First-principles data

HgMnRb2Cl6 (Fm-3m), (100) facet, film 14.4 angstroms in thickness by MACE-MPA-0 (machine-learned potential) (remark: not the ground state) -> surface energy γ 0.1 J m-2
Ni8Ta5 (R-3m) by r2SCAN -> unit-cell parameter a 4.782 Å, unit-cell parameter c 26.17 Å, density 13.21 g/cm³, mean nearest-neighbour distance 2.478 Å, shortest interatomic distance d_min 2.329 Å
InAl4AsSb4 (R3m), (11-20) surface, 8.7 Å film by r2SCAN+D3(BJ)-ATM -> computed VBM–CBM gap 1.1 eV
SnSe3 (P21/m), (100) surface, 11.1 Å film by HSE06 -> computed VBM–CBM gap 0.5 eV